CH2CCH* → CH2CC* + H* on Ir(211) | r2SCAN+rVV10//rev-vdW-DF2 (remark: the same calculation in rev-vdW-DF2 missed its lab check) | E_TS − E_IS, with the adsorbed reactant as initial state: 0.48 eV
elementary step SiHCl3* → SiCl3* + H* on the Si termination of tetragonal MoSi2(112) at 16.9 nm⁻² F precoverage, supercell area of 1.24 nm² | rev-vdW-DF2 (remark: this method missed its lab check on clean surfaces' barriers; the surface itself rearranges; the layer rearranges into a higher form than its reference, and a lower one may exist; may include a further rebuilding of the surface; further bonds break past the saddle) | E_TS − E_IS, with the adsorbed reactant as initial state: 3.42 eV | reverse barrier referenced to the products adsorbed separately: 2.26 eV | apparent activation energy relative to the gas-phase reactant: 3.05 eV | change in apparent activation energy relative to the clean surface, both measured from the gas phase: 2.95 eV
PF3* → PF2* + F* on Ru(0001) | r2SCAN+rVV10//rev-vdW-DF2 (remark: the same calculation in rev-vdW-DF2 missed its lab check) | E_TS − E_IS, with the adsorbed reactant as initial state: 0.92 eV | apparent activation energy relative to the gas-phase reactant: -1.32 eV
H loss from cyclic CH2CH2CH2CHCH* to cyclic CH2CH2CHCHCH* and adsorbed H on Si-terminated TaSi2(10-12) | RPBE//rev-vdW-DF2 | E_TS − E_IS, with the adsorbed reactant as initial state: 0.79 eV | apparent activation energy relative to the gas-phase reactant: 0.77 eV
the reaction SiBr(CH3)3* → SiBr(CH3)2* + CH3* on Mo(110) | rev-vdW-DF2 (remark: this method missed its lab check; the path may rise further; only an estimate, as no saddle converged; further bonds break past the saddle; the top lies below the separated reactants or products) | E_TS − E_IS, with the adsorbed reactant as initial state: 0.32 eV | apparent activation energy relative to the gas-phase reactant: -0.51 eV
splitting of CH3CH* into CH3* and CH* on the RuAl(100) surface with aluminum as the outermost layer | RPBE//rev-vdW-DF2 | E_TS − E_IS, with the adsorbed reactant as initial state: 1.69 eV
CHCHO* → CHCO* + H* on Rh(211) | r2SCAN+rVV10//rev-vdW-DF2 (remark: the same calculation in rev-vdW-DF2 missed its lab check; the slab's lower magnetic state isn't used) | E_TS − E_IS, with the adsorbed reactant as initial state: 0.72 eV
reaction SiHI* → SiI* + H* on Si-terminated ZrSi2(021) (axes c < a < b) | optB88-vdW//rev-vdW-DF2 (remark: the same calculation in rev-vdW-DF2 missed its lab check) | E_TS − E_IS, with the adsorbed reactant as initial state: 0.32 eV